the Ir vacancy on Ir/Si-terminated MnP-type IrSi(010) (ideal cut) was studied in RPBE (remark: not checked against measurements; the perfect crystal would probably distort at 0 K; this ideal face wouldn't be stable in equilibrium; the crystal distorts easily, so it may depend on the cell; may not be converged with the cell's size), where its effective formation energy at 300 °C relative to the stoichiometric bulk crystal equals 0.70 eV.

Within DFT-r2SCAN, the Al adatom on the Al-terminated D0_22 Al3Hf(101) surface (lowest-energy termination, no surface reconstruction) (remark: not checked against measurements) is found to have an effective formation energy at 300 °C relative to the stoichiometric bulk crystal of 0.85 eV.

the Zr vacancy on Al/Zr-terminated L12 Al3Zr(100) (ideal cut, lowest-energy termination) was studied in DFT-r2SCAN (remark: not checked against measurements; may include the magnetism of the slab's underside; uses lower magnetic states in which it wasn't relaxed), where its effective formation energy at 300 °C relative to the stoichiometric bulk crystal equals 0.63 eV.

Within RPBE, the Si(i) defect in CoSi (space group #198) (remark: not checked against measurements; its lowest form is Si on Co's site plus Co interstitial) is found to have an effective energy of formation of the defect at 300 °C, stoichiometric crystal of 5.82 eV and an association energy (Si on Co's site and Co interstitial, isolated defects minus complex) of 1.92 eV.

Aluminum–scandium divacancy in Al3Sc (space group #221) was studied in RPBE (remark: the same calculation in r2SCAN missed its lab check on diffusion in compounds), where its effective energy of formation of the defect at 300 °C, stoichiometric crystal equals 2.19 eV.

a vacant Ru site at the Al-terminated (111) facet of RuAl (structure type CsCl) (lowest-energy termination, no surface reconstruction) was studied in DFT-r2SCAN (remark: not checked against measurements; this ideal face wouldn't be stable in equilibrium; uses lower magnetic states in which it wasn't relaxed), where its effective formation energy at 300 °C relative to the stoichiometric bulk crystal equals -0.13 eV.

Within RPBE, interstitial Si in Zr2Si (space group I4/mcm) (remark: not checked against measurements) is found to have an effective energy of formation of the defect at 300 °C, stoichiometric crystal of 3.73 eV.

Within DFT-PBEsol, the Al(i) defect in Al2Ti (space group #65) (in the setting with a < b) (remark: not checked against measurements) is found to have an effective energy of formation of the defect at 300 °C, stoichiometric crystal of 3.91 eV.

Within DFT-r2SCAN, a single Si vacancy at the Si-terminated (021) surface of C49 HfSi2 (non-reconstructed surface) (remark: not checked against measurements; another, rearranged cut of this plane is lower; this ideal face wouldn't be stable in equilibrium) is found to have an effective formation energy at 300 °C relative to the stoichiometric bulk crystal of 0.54 eV.

Within RPBE, Si_ad on Si-terminated I4/mmm Pt2Si(110) (lowest-energy termination, no surface reconstruction) (remark: not checked against measurements) is found to have an effective formation energy at 300 °C relative to the stoichiometric bulk crystal of 1.59 eV.

Within RPBE, Al_Pt-V_Pt pair in Pt2Al3 (space group #164) (remark: the same calculation in r2SCAN missed its lab check on diffusion in compounds) is found to have an effective energy of formation of the defect at 300 °C, stoichiometric crystal of 2.84 eV.

Within DFT-r2SCAN, the v(Mo) defect in Al8Mo3 (space group #12) (beta = 101°) (remark: this method missed its lab check on diffusion in compounds; uses lower magnetic states in which it wasn't relaxed) is found to have an effective energy of formation of the defect at 300 °C, stoichiometric crystal of 1.87 eV.

Within DFT-r2SCAN, the v(Si) defect in Hf2Si (space group #140) (remark: this method missed its lab check on diffusion in compounds) is found to have an effective energy of formation of the defect at 300 °C, stoichiometric crystal of 2.70 eV.

Within DFT-r2SCAN, the Al adatom on Lu-terminated C15 Al2Lu(100) (ideal cut, lowest-energy termination) (remark: not checked against measurements; uses lower magnetic states in which it wasn't relaxed; this ideal face wouldn't be stable in equilibrium) is found to have an effective formation energy at 300 °C relative to the stoichiometric bulk crystal of 0.11 eV.

The v(Si) defect in NiSi (space group #62) was studied in RPBE (remark: the same calculation in r2SCAN missed its lab check on diffusion in compounds), where its effective energy of formation of the defect at 300 °C, stoichiometric crystal equals 1.26 eV.

Within DFT-r2SCAN, the Lu adatom on the Al/Lu-terminated L1_2-Al3Lu(111) surface (non-reconstructed surface) (remark: not checked against measurements; this ideal face wouldn't be stable in equilibrium) is found to have an effective formation energy at 300 °C relative to the stoichiometric bulk crystal of 1.40 eV.